First-principles data

Task: estimate the HSE06 result for Si substituting for Al or In at the In0.5Al0.5As/InP(001) interface (1.43×10¹⁴ atoms/cm²).
Answer: energy at the In site in bulk InP relative to the main interface site 0.06 eV, E(In site, InP atomic layer 3) − E(main interface site) 0.00 eV, E(In site, 1st atomic layer of InP) − E(main interface site) 0.08 eV and energy at the In site in bulk In0.5Al0.5As relative to the main interface site 0.22 eV